| Compound | Space group | Method | Remark | Result |
|---|---|---|---|---|
| trigonal GaGe2ScTe5 | #156 | DFT-LDA | - | N(E) within ~0.2 eV of E_F 0.388 states/eV per atom |
| trigonal CMoTi | #156 | GGA-PBEsol | - | N(E) within ~0.2 eV of E_F 0.622 states/eV per atom; mean Fermi velocity ⟨v_F⟩ 2.103 10⁵ m/s |
| rhombohedral C5CrNb2Zr2 | #166 | r2SCAN meta-GGA | doubtful | N(E) within ~0.2 eV of E_F 0.593 states/eV per atom |
| TiMoCo4 | F-43m | GGA-PBEsol | - | N(E) within ~0.2 eV of E_F 1.743 states/eV per atom |